Simulation summary

crystal  space group  system  functional  energy relative to the unstrained cell [meV/atom]  mean in-plane stress, positive in tension [GPa]
Ag3CuI4  P-43m, no. 215  +0.8% biaxial strain in the (110) plane  MACE-MPA-0 (machine-learned potential)  0.530  0.310